{"formula": "bare Ir(111) surface", "case": "surface Ir atom (bonded to 9 Ir, and to C of the adsorbate; 0.1 Å above the adsorbate-free surface's top heavy atom; one of 4 alike) beside intact adsorbed hexafluorobutadiene, θ = 0.98 nm⁻²", "xc": "r2SCAN ΔSCF on r2SCAN+rVV10 geometries", "remark": "its lab check passed, but had no case like this", "binding energy of the Ir 4f7/2 photoemission line (zero at the Fermi level, calibrated using one measured line) [eV]": 60.56, "ΔEB(Ir 4f7/2) relative to the substrate line [eV]": -0.25, "initial-state contribution to the Ir 4f7/2 core-level shift relative to the substrate peak [eV]": -0.44, "core-hole screening contribution to the Ir 4f7/2 BE shift relative to the substrate signal [eV]": 0.19}